5-layer stack of WS2 in AbA BcB CaC BcB AbA stacking, sites lettered from the bottom, anions in capitals
functional: rev-vdW-DF2 with spin-orbit coupling
remark: not checked against measurements
valence-band maximum (VBM) at Γ vs. vacuum above the slab: -5.269 eV
share of the VBM partial charge density in layer 1 from the bottom: 4 %
share of the VBM partial charge density in layer 2 from the bottom: 24 %
share of the VBM partial charge density in layer 3 from the bottom: 44 %
share of the VBM partial charge density in layer 4 from the bottom: 24 %
share of the VBM partial charge density in layer 5 from the bottom: 4 %